Computed values

formula	space group	system	functional	result
CdGeN$_2$ (cadmium germanium nitride)	Pna2$_1$, No. 33	(100)-oriented surface	r2SCAN+rVV10	surface energy 1.70 J/m2
Y$_{11}$FeAl$_{20}$O$_{48}$	F222, No. 22	-	r2SCAN meta-GGA	density 4.52 g/cm³; energy above competing phases 18 meV/atom; cohesive energy 6.71 eV/atom
Ca2AuN	Cmcm	-	HSE06 with spin-orbit coupling	separation of the Weyl points nearest the Fermi level by HSE06 0.00 Å⁻¹; log10 of the conduction electrons per cm³ at 300 K by HSE06 20.0
Mg$_{15}$SnTe$_8$S$_8$	C2, No. 5	-	a fit to the RPA's screening (on r2SCAN's bands)	inverse range of the screening 1.14 Å⁻¹
Ga$_7$Te$_{10}$	R32, No. 155	Pb$_{Te}$	the study of a defect (r2SCAN+rVV10, against HSE06's band edges)	defect's formation energy in mid-gap, under the growth that favours it 1.30 eV
AgCuZnSnTe$_4$	I-4, No. 82	-	r2SCAN meta-GGA	formation energy -0.27 eV/atom
La$_2$Ni$_5$B$_4$	C2/m, No. 12	-	r2SCAN+rVV10, with faces that a learned potential relaxed and DFT didn't	formation energy of a 5 nm particle, from slabs that a learned potential relaxed and DFT didn't -0.296 eV per atom
SrAl$_2$O$_4$ (strontium aluminate)	R-3m, No. 166	-	r2SCAN meta-GGA	shear modulus 31 GPa; Young's modulus 82 GPa